Computed values

Calculations on α-vanadia in Pmmn with r2SCAN+D4 yield a shear modulus of elasticity of 38 GPa and an E-modulus of 98 GPa. Calculations on the (023) surface of Tl2Pt3Sb2O12 in C2/m with r2SCAN+rVV10 yield an E<sub>surf</sub> of 1.06 J/m2. Calculations on CuBSe<sub>2</sub> in Pna2<sub>1</sub> with r2SCAN yield an average volume per atom of 16.9 A^3/atom. Calculations on CaAgBiTe3 in R3m with HSE06 yield a calculated E<sub>g</sub> (direct) of 1.04 eV. Calculations on NaPd3Hg5 in Aem2 with r2SCAN yield a maximum phonon frequency ω<sub>max</sub> at the Gamma point (no NAC) of 178 cm^-1, a frequency of the lowest-lying optical mode of 20 cm^-1 and a frequency ω for in-phase motion of sodium and its periodic copies of 146 cm^-1. With HSE06, we obtain for ReVS4 in Pbcm a calculated E<sub>g</sub> (direct) of 1.55 eV and a calculated band-gap energy (incl. SOC) of 1.18 eV. With r2SCANh, we obtain for Sn4GePI in I-4 an average volume per atom of 30.9 A^3/atom. Calculations on LiCuBeSiS4 in I-4 (temperature: 300) with r2SCAN yield a largest eigenvalue of κ<sub>lat</sub> (r2SCAN, phonon BTE, T = 300 K) of 7.83 W/(m K), a mean κ<sub>lat</sub> at 300 K with no phonon–isotope scattering (r2SCAN phonon BTE) of 7.55 W/(m K), a four-phonon contribution to the total scattering rate of heat-carrying phonons at 300 K (BTE, r2SCAN) of 8.2 %, a Λ at κ<sub>cum</sub>/κ<sub>L</sub> = 0.5 (r2SCAN phonon BTE, 300 K) of 139.6 nm, a BTE-calculated LTC along the a axis at 300 K using r2SCAN of 7.31 W/(m K) and a κ<sub>lat</sub>,b (300 K, BTE, r2SCAN) of 7.31 W/(m K).